{"compound": "LaNb3O6", "space_group": "P6322", "method": "r2SCAN", "mass density [g/cc]": 6.25, "energy relative to the most stable decomposition products [meV/atom]": -45, "cohesive energy of the solid [eV atom⁻¹]": 7.01}
{"compound": "CsTh6Al7Ge2Si9", "space_group": "P-6m2, no. 187", "method": "r2SCAN", "total magnetic moment per atom [Bohr magnetons per atom]": 0.0}
{"compound": "Ca2Cu2Si(103)", "space_group": "I4/mmm, no. 139", "method": "r2SCAN", "remark": "perhaps lowered by a distortion", "surface energy per unit area [J/m²]": 0.7}
{"compound": "Al2Ge2O7", "space_group": "C2/c, no. 15", "system": "H interstitial defect (H_i)", "method": "the study of a defect in DD-RSH-CAM (with r2SCAN's lattice and size correction)", "depth of the defect donor level below the conduction band edge (DD-RSH-CAM functional) [eV]": 2.02, "EA − E_VBM of the defect (DD-RSH-CAM) [eV]": 6.16, "deepest defect level from the nearest band edge (DD-RSH-CAM) [eV]": 2.02, "H⁺ interstitial formation energy for EF at the top of the valence band (DD-RSH-CAM, chemical potential set by H2 gas) [eV]": -4.00}
{"compound": "LuScSb2", "space_group": "I41/amd, no. 141", "method": "r2SCAN+rVV10", "enthalpy of formation [eV atom⁻¹]": -1.2}
{"compound": "Bi4MgS7", "space_group": "C2/m, no. 12", "method": "HSE06 with spin-orbit coupling", "Eg,dir − Eg (HSE06+SOC) [eV]": 0.00, "SOC-induced band gap narrowing (HSE06) [eV]": 0.81}
{"compound": "Ba2PdSn", "space_group": "Pmmn", "method": "r2SCAN", "mean atomic volume [Å³/atom]": 36}
{"compound": "Na2Al2Si2Te2Se5S", "space_group": "P1", "method": "r2SCAN+rVV10", "enthalpy of formation [eV atom⁻¹]": -0.8}
{"compound": "ordered Rb0.5Li0.5Sn", "space_group": "P-1, no. 2", "method": "r2SCAN+rVV10", "mass density [g/cc]": 4.19, "energy relative to the most stable decomposition products [meV/atom]": 80, "cohesive energy of the solid [eV atom⁻¹]": 2.64}
{"compound": "Ca3Cd2As2S2", "space_group": "R-3m, no. 166", "method": "r2SCAN+rVV10", "mean atomic volume [Å³/atom]": 24}
{"compound": "K3Ca12Bi4Se3Br9", "space_group": "R32, no. 155", "method": "r2SCAN", "bulk modulus B [GPa]": 29}
{"compound": "SrCaU2O8", "space_group": "C2/m, no. 12", "method": "HSE06", "computed bandgap energy [eV]": 3.6}
{"compound": "K2SnTe5", "space_group": "I4/mcm, no. 140", "method": "r2SCAN+rVV10", "total magnetic moment per atom [Bohr magnetons per atom]": 0.0}
{"compound": "TlPrF4", "space_group": "Pnma, no. 62", "method": "r2SCAN", "enthalpy of formation [eV atom⁻¹]": -3.6}
{"compound": "Sc3Ge6SbTe12", "space_group": "C2/m", "method": "r2SCAN+rVV10", "total magnetic moment per atom [Bohr magnetons per atom]": 0.0}
{"compound": "SnIr8Si13S11", "space_group": "P1", "method": "r2SCAN", "total magnetic moment per atom [Bohr magnetons per atom]": 0.0}
{"compound": "K3Sc4Te8", "space_group": "R-3m, no. 166", "method": "r2SCAN+rVV10", "mass density [g/cc]": 4.39, "energy relative to the most stable decomposition products [meV/atom]": 26, "cohesive energy of the solid [eV atom⁻¹]": 4.05, "density of states at the Fermi level [per eV per atom]": 0.16}
{"compound": "LiTiO2F", "space_group": "C2/m", "method": "G0W0@r2SCAN", "computed Eg^dir (G0W0+SOC) [eV]": 6.06, "computed difference between the direct and fundamental band gaps (G0W0+SOC) [eV]": 0.01}
{"compound": "BaNb3O6", "space_group": "R32", "system": "(0001) surface", "method": "r2SCAN", "surface energy per unit area [J/m²]": 1.0}
{"compound": "K2Bi2Ti3O10(010)", "space_group": "Aea2, no. 41", "system": "against: CdTe", "method": "HSE06, as a correction to r2SCAN+rVV10", "HSE06 ionization potential [eV]": 4.52, "HSE06 electron affinity [eV]": 0.40}
{"compound": "Ti6BAs2", "space_group": "P-62m, no. 189", "method": "r2SCAN", "enthalpy of formation [eV atom⁻¹]": -0.9}
{"compound": "Ti8Fe8Co15", "space_group": "F-43m, no. 216", "method": "r2SCAN", "enthalpy of formation [eV atom⁻¹]": -0.3}
{"compound": "Ba6PtBi2", "space_group": "Immm", "system": "(010) surface", "method": "r2SCAN+rVV10", "surface energy per unit area [J/m²]": 0.4}
{"compound": "Ti2NbTc2", "space_group": "R-3m", "method": "r2SCAN", "enthalpy of formation [eV atom⁻¹]": -0.4}
{"compound": "KZnP", "space_group": "P63/mmc, no. 194", "system": "K vacancy (VK)", "method": "the study of a defect (r2SCAN, against HSE06's band edges)", "defect formation energy E_f (EF at midgap, most favorable chemical potentials) [eV]": 0.37}
{"compound": "HfVP(101)", "space_group": "Pnma, no. 62", "method": "r2SCAN", "WF [eV]": 3.7}
{"compound": "NaHf4B6Bi2", "space_group": "P-3m1", "method": "r2SCAN", "enthalpy of formation [eV atom⁻¹]": -0.7}
{"compound": "Sc2Ru3RhAl4", "space_group": "P4/mmm, no. 123", "method": "r2SCAN", "shear modulus [GPa]": 85, "Young's modulus E [GPa]": 217}
{"compound": "Cu27Pb2Sn24Sb4", "space_group": "R-3m, no. 166", "method": "r2SCAN", "enthalpy of formation [eV atom⁻¹]": 0.0}
{"compound": "Ni2ZnSn2(0001)", "space_group": "P-3m1, no. 164", "system": "non-spin-polarized", "method": "r2SCAN", "WF [eV]": 4.8}
{"compound": "As2Te3", "space_group": "P21/c, no. 14", "method": "HSE06+D3", "enthalpy of formation [eV atom⁻¹]": 0.0, "experiment": "As2Te3 (monoclinic, C2/m): formation enthalpy = -37.7 kJ/mol, or -0.0781 eV/atom (298.15 K)"}
{"compound": "Mo10Ru15Ir14Zn21", "space_group": "C2/m, no. 12", "method": "r2SCAN", "mean atomic volume [Å³/atom]": 14}